DFT results

Compound  Space group  Case  Functional  Remark  Result
(100)-oriented Sc<sub>2</sub>Pt<sub>2</sub>Ga surface  Immm, no. 71  8.5 Å film  optB88-vdW  -  calculated electronic band gap 0.00 eV
ScZr<sub>2</sub>P  Cmcm, no. 63  B substitutional on P, 1 in 6  HSE06  -  ΔE<sub>sub</sub> 2.72 eV
Ga<sub>7</sub>AlN<sub>6</sub>P<sub>2</sub>  Pm, no. 6  neutral Ga vacancy (site 4 of 5), 32-atom cell  r2SCAN+rVV10  doubtful: the moment doesn't fit the electron count, so bands are partly filled on this k-mesh  total spin moment per cell 1.148 μB; largest atomic spin magnetic moment 0.300 μB
AcHgO<sub>6</sub>I  P312, no. 149  neutral interstitial I, 27-atom cell  PBEsol+SOC  doubtful: the moment doesn't fit the electron count, so bands are partly filled on this k-mesh  total spin moment per cell 0.817 μB; largest atomic spin magnetic moment 0.289 μB; maximum absolute m<sub>orb</sub> over all atomic sites 0.034 μB